Calculated properties

With hybrid DFT (HSE06), we obtain for a nearest-neighbor Cuᵢ–Sc_Hf pair in m-hafnium(IV) oxide a pair binding energy (E_F at midgap, positive means attraction) of 0.51 eV, a pair binding energy (E_F at the CBM, positive means attraction) of 0.12 eV and a pair binding energy (neutral pair from neutral constituents, positive means attraction) of 4.95 eV.